Task: estimate the B3LYP-D4/C-PCM result for Si-O bond breaking by HF$_2$⁻ in the water-solvated Si(OSiH$_3$)(CH$_3$)$_2$-OSiH$_3$ cluster model of a low-permittivity organosilicate (1 M etchant, 3 more waters treated explicitly, associative channel) (remark: this method missed its lab check).
Answer: ΔG at 25 °C from the lower to the upper of the two points defining the ωB97M-V barrier 89.8 kJ/mol

Q: What does r2SCAN+rVV10 give for antipolar orthorhombic Pbca HfO$_2$ with an ytterbium cation fraction of 18.8% and a compensating oxygen-vacancy concentration of 4.69% of O sites (stress-free, Hf$_{26}$Yb$_6$O$_{61}$ SQS supercell, one configuration) (remark: the antipolar phase is strongly distorted)?
A: The average Bader charge per Yb atom is 2.22 e, the average Bader charge per Hf atom is 2.72 e and the average Bader charge per O atom is -1.38 e.

Q: What does r²SCAN give for wurtzite Al0.75Sc0.25N with La on 16.7% of the cation sites ((0001) film at 0% biaxial strain, one quasi-random Al28Sc12La8N48 cell, single domain) (remark: not checked against measurements)?
A: The 33 component of the piezoelectric stress tensor e is 1.93 C/m², the 31 component of the piezoelectric stress tensor e is -0.63 C/m², the 15 component of the piezoelectric stress tensor e is -0.53 C/m² and the thin-film piezoelectric stress constant e31,f (clamped) is -1.64 C/m².

Q: What does HSE06 give for Mo on W's site beside a vacancy of Se in free-standing monolayer 2H-WSe2 (remark: not checked against measurements)?
A: The binding energy of the complex for neutral pair from neutral constituents (energy released on pairing) is -0.04 eV.